We ran r2SCAN+rVV10 on a film of cubic Pt(100) on tetragonal TlAlF4(001) and found that its shortest interfacial contact distance is 2.61 Å and its interface dipole is 1.34 eV. When P6/mmm CoSn(0001) on P63/mmc Mg(0001), fit 3 is calculated with r2SCAN+rVV10, the ideal work of separation (W_sep) is 2.48 J/m^2, the shortest interfacial contact distance is 2.49 Å and the contact potential Vc is 0.869 eV. When a film of monoclinic NbAs2(20-1) on InSe(0001) (P63/mmc) is calculated with r2SCAN+rVV10 (remark: this method failed a lab check: work of separation), the ideal work of separation (W_sep) is 0.305 J/m^2. We ran r2SCAN+rVV10 on a film of cubic C(111) on orthorhombic InS(010), fit 2 and found that its shortest interfacial contact distance is 1.85 Å. We ran r2SCAN+rVV10 with HSE06 band edges on trigonal Te(10-10) covered by cubic TaN(100) (remark: this method failed a lab check: a barrier's change between two metals on one substrate) and found that its n-type Schottky barrier height is 0.367 eV and its p-type Schottky barrier height is 0.0452 eV. We ran r2SCAN+rVV10 on BaB2S4 (No. 9) and found that its shear modulus of elasticity is 20 GPa and its tensile modulus is 50 GPa. When a ZnSe/Al0.75Ga0.25As heterostructure on a (110) Ge substrate is calculated with HSE06 + SOC (remark: this method failed a lab check: barrier for electrons), the conduction band offset ΔEc (positive if lower in the first layer) is 0.274 eV. When a film of cubic NbN(100) on tetragonal TeO2(101) is calculated with r2SCAN+rVV10, the shortest interfacial contact distance is 1.78 Å and the interface dipole is -0.855 eV.